Calculated properties

| compound | symmetry | system | theory | remark | result |
|---|---|---|---|---|---|
| Ti4Ru6Bi2SbAs | Cm | -3% biaxial strain in the (001) plane | PET-MAD-S 1.6 (machine-learned potential) | - | energy relative to the unstrained cell 29.65 meV/atom; mean in-plane stress, positive in tension -9.657 GPa |
| Cu₂SiSe₃ | Cc, No. 9 | biaxially strained by -2.4% in the (010) plane | DFT-PBEsol | - | energy relative to the unstrained cell 9.926 meV/atom; mean in-plane stress, positive in tension -3.237 GPa |
| In₂Rh₈TiHf₅ | P2/m, No. 10 | biaxially strained by -2.4% in the (100) plane | PET-OMAD-S (machine-learned potential) | - | energy relative to the unstrained cell 14.12 meV/atom; mean in-plane stress, positive in tension -5.069 GPa |
| CoFeCr₆B₄ | Amm2, No. 38 | biaxially strained by +0.8% in the (001) plane | PET-OMat-S (machine-learned potential) | - | energy relative to the unstrained cell 1.877 meV/atom; mean in-plane stress, positive in tension 3.965 GPa |
| Zn2VSe4 | I-4 | +2.4% biaxial strain in the (001) plane, other dimensions held | PET-OMat-S (machine-learned potential) | - | energy relative to the unstrained cell 5.818 meV/atom; mean in-plane stress, positive in tension 1.473 GPa |
| TiCaGe₂O₇ | C2, No. 5 | biaxially strained by +1% in the (001) plane | rigid-ion Morse (force field) | - | energy relative to the unstrained cell 1.578 meV/atom; mean in-plane stress, positive in tension 1.984 GPa |
| GeAsSe | Pnna, No. 52 | biaxially strained by +0.75% in the (001) plane | rev-vdW-DF2 | - | energy relative to the unstrained cell 0.622 meV/atom; mean in-plane stress, positive in tension 0.581 GPa |
| Pd₈Mo | I4/mmm, No. 139 | biaxially strained by -1.5% in the (001) plane | DFT-PBEsol | - | energy relative to the unstrained cell 4.808 meV/atom; mean in-plane stress, positive in tension -3.732 GPa |
| B2 AlRh | - | biaxially strained by +2% in the (110) plane | PET-MAD-S 1.6 (machine-learned potential) | - | energy relative to the unstrained cell 11.05 meV/atom; mean in-plane stress, positive in tension 6.403 GPa |
| Na₂FeC₅N₆H₄O₃ | Pnnm, No. 58 | biaxially strained by -2% in the (001) plane | DFT-PBEsol | - | energy relative to the unstrained cell 0.920 meV/atom; mean in-plane stress, positive in tension -0.571 GPa |
| SiCl3 | R-3 | -0.8% biaxial strain in the (0001) plane | rev-vdW-DF2 | - | energy relative to the unstrained cell 0.513 meV/atom; mean in-plane stress, positive in tension -0.194 GPa |
| PtHf₂Zr₂Se₁₀ | P3m1, No. 156 | uniaxial [112̄0] strain of +1.5% | rev-vdW-DF2 | - | energy relative to the unstrained cell 1.781 meV/atom; uniaxial stress, positive in tension 1.585 GPa |
| AlInPAs | P3m1, No. 156 | uniaxial [11̄00] strain of +1.5% | PET-OMAD-S+D3(BJ) (machine-learned potential) | - | energy relative to the unstrained cell 1.355 meV/atom; uniaxial stress, positive in tension 1.244 GPa |
| AlCu₂Sr₂ | R3̄m, No. 166 | biaxially strained by -2.4% in the (0001) plane | DFT (r2SCAN) | doubtful | energy relative to the unstrained cell 13.13 meV/atom |
| C6HF5O | Cc | -1% uniaxial strain along [100] | r2SCAN+D3(BJ) | - | energy relative to the unstrained cell 0.059 meV/atom; uniaxial stress, positive in tension -0.162 GPa |
| Zn₃AuSr₄ | Pmm2, No. 25 | biaxially strained by -2% in the (001) plane | PET-MAD-S 1.6 (machine-learned potential) | - | energy relative to the unstrained cell 1.192 meV/atom; mean in-plane stress, positive in tension -0.350 GPa |